Simulation summary

| Formula | System | Theory | Remark | Result |
|---|---|---|---|---|
| reaction Mo((CH3)3CN)2(N(CH3)2)2* → Mo((CH3)3CN)2(CH3NCH2)(N(CH3)2)* + H* on Mo(321) precovered with 3.0 N(CH3)2 per nm² | in-plane cell area 1.67 nm² | RPBE//rev-vdW-DF2 | any barrier to entering the layer is left out; further bonds break past the saddle | energy of the transition state relative to the gas-phase reactant 7.52 eV |
| reaction RhCl3* → RhCl2* + Cl* on Si-terminated MnP-type RhSi(011) (axes b < a < c) precovered with 7.6 Cl per nm² | in-plane cell area 1.58 nm² | optB88-vdW//rev-vdW-DF2 | the same calculation in rev-vdW-DF2 missed its lab check on clean surfaces' barriers; the layer rearranges into a higher form than its reference, and a lower one may exist; any barrier to entering the layer is left out | energy of the transition state relative to the gas-phase reactant -2.37 eV |
| reaction Cu(Me-amd)* → Cu* + Me-amd* on Al-terminated θ-CuAl2(001) precovered with 6.2 C2H5 per nm² | 1.46 nm² cell, Me-amd: N,N'-dimethylacetamidinate | rev-vdW-DF2 | this method missed its lab check on clean surfaces' barriers; the layer has a lower arrangement that the search missed; the barrier may be far too high, as the path may not begin at the reactant's lowest pose; the saddle has no imaginary mode on a rigid slab; the surface itself rearranges | energy of the transition state relative to the gas-phase reactant -2.15 eV |
| the reaction CH3CH2CH3* → CH3CH2CH2* + H* on Al-terminated NiAl(100) | - | RPBE//rev-vdW-DF2 | - | energy of the transition state relative to the gas-phase reactant 1.27 eV |
| the reaction SiH3N(CH3)2* → N(CH3)2* + SiH3* on Si-terminated NbSi2(10-12) precovered with 13.7 Si per nm² | 1.53 nm² cell | RPBE//rev-vdW-DF2 | the layer has a lower arrangement that the search missed; the surface itself rearranges | energy of the transition state relative to the gas-phase reactant 0.59 eV |
| the reaction SiH2I2* → SiH2I* + I* on Si-terminated Mo3Si(110) precovered with 3.0 CO per nm² | 1.35 nm² cell | RPBE//rev-vdW-DF2 | - | energy of the transition state relative to the gas-phase reactant -0.59 eV; energy of the transition state less that on the clean surface, both relative to the gas 0.13 eV |
| the reaction Pt(CH3)2(CO)2* → Pt(CH3)(CO)2* + CH3* on Si-terminated PtSi(011) (axes b < a < c) precovered with 5.7 Cl per nm² | 1.58 nm² cell | r2SCAN+rVV10//rev-vdW-DF2 | the same calculation in rev-vdW-DF2 missed its lab check on clean surfaces' barriers | energy of the transition state relative to the gas-phase reactant 1.40 eV |
| the reaction HCOOH* → HCOO* + H* on Rh(111) precovered with 3.0 PF3 per nm² | 1.01 nm² cell | optB88-vdW//rev-vdW-DF2 | the same calculation in rev-vdW-DF2 missed its lab check on clean surfaces' barriers; any barrier to entering the layer is left out | energy of the transition state relative to the gas-phase reactant -0.42 eV |